Computed values

compound  space group  system  method  remark  result  measured
titanium platinum selenide Ti₂PtSe₆  C2/m  -  rVV10  without LO-TO splitting  highest Γ-point phonon frequency 270 cm-1  -
Al₂In₃As₄Sb  R3m  -  SevenNet-l3i5 (machine-learned potential)  -  bulk elastic modulus 52 GPa  -
Cd₃MgS₃Se  Pmmm  -0.75% biaxial strain in the (100) plane  HSE06  -  calculated direct band gap 1.004 eV; strain-induced change in total energy 1.234 meV/atom; mean biaxial stress (tension positive) -1.076 GPa  -
cadmium iodide CdI₂  -  two-dimensional crystal  MS2  -  E_vac − E_CBM 3.76 eV  -
L12 Pt3Sn  Pm-3m  +1% uniaxial strain along [111]  HSE12s  -  calculated electronic band gap 0.00 eV  -
stannite ZnCu₂SiS₄  I4̄2m  +1.6% biaxial strain in the (110) plane, other dimensions held  r2SCAN  -  calculated electronic band gap 1.51 eV  unstrained ZnCu2SiS4 (orthorhombic, wurtzite-derived, Pmn21): band gap 2.94 eV
Fe3CoN4  P-43m  -  PBEsol+DMFT  -  calculated electronic band gap 0.00 eV  -
strontium phosphide SrP  P6₃/mmc  started as NiAs type  HSE06  doubtful: it includes the strain energy of another functional's geometry  E_form -0.56 eV per atom  -
Ca2CPNIBr  Pm  -  r2SCAN  -  average distance from the Ca site to its first coordination shell 3.093 Å  -
TaZnAl₂ intermetallic  I4/mmm  -  SevenNet-l3i5 (machine-learned potential)  without LO-TO splitting  highest Γ-point phonon frequency 337 cm-1  -
PbIn₄Ge₃Te₄  Pm  +1.5% biaxial strain in the (001) plane  HSE06+D3(BJ)  -  strain-induced change in total energy 2.393 meV/atom; mean biaxial stress (tension positive) 0.877 GPa  -
InAlBaPo₄  P4₂22  -  LDA  -  electron effective mass m* 0.23 m_0  -